{"formula": "PbTiAlSnO₆", "sg": "Pm, No. 6", "xc": "DFT (PBEsol)", "remark": "doubtful: the cell and its end members may not have kept one structure", "mixing enthalpy with respect to Amm2 PbTi₂SnO₆ and Amm2 PbAl₂SnO₆ [meV per atom]": 56.48}